First-principles data

Calculations on Li3Mg2AuO6 [C2/m] with DFT (r2SCAN) yield an electron DOS mass m_de of 3.3 m₀, an effective DOS N_c (T = 300 K) of 1.5e+20 cm⁻³, a CB1–CB2 separation of 0.21 eV, a m_h* of 2.6 m₀, a density-of-states mass m_d* for holes of 5.8 m₀ and a valence-band effective DOS at room temperature of 3.5e+20 cm⁻³. Calculations on β-triniobium octabromide with r²SCAN+rVV10 yield an electron DOS mass m_de of 9.6 m₀, an effective DOS N_c (T = 300 K) of 7.4e+20 cm⁻³, a splitting between the lowest CB and the next like-spin CB of 0.19 eV, a m_h* of 5.8 m₀, a density-of-states mass m_d* for holes of 6.5 m₀ and a valence-band effective DOS at room temperature of 4.1e+20 cm⁻³. With DFT (r2SCAN), we obtain for Rb2LiYF6 [Fm-3m] an electron DOS mass m_de of 0.51 m₀, an effective DOS N_c (T = 300 K) of 9.1e+18 cm⁻³, a CB1–CB2 separation of 0.76 eV, a m_h* of 5.0 m₀, a density-of-states mass m_d* for holes of 17 m₀ and a valence-band effective DOS at room temperature of 1.8e+21 cm⁻³. With r²SCAN+U, we obtain for MnO(SeO4) [C2/c] an electron DOS mass m_de of 3.5 m₀, an effective DOS N_c (T = 300 K) of 1.7e+20 cm⁻³, a splitting between the lowest CB and the next like-spin CB of 0.98 eV, a m_h* of 2.0 m₀, a density-of-states mass m_d* for holes of 8.0 m₀ and a valence-band effective DOS at room temperature of 5.7e+20 cm⁻³.